DFT results

CaCuZnSn₂ (space group No. 119)
functional: DFT (r2SCAN)
E_form: -0.30 eV per atom